Calculated properties

## barium iron zinc fluoride BaFeZnF6 (space group P312, trigonal)
M05-2X results
largest spin moment on one atom: 3.765 μB

## GeSi2 (space group I-4m2, tetragonal), -1% biaxial strain in the (001) plane
HSE results
calculated smallest direct gap: 1.249 eV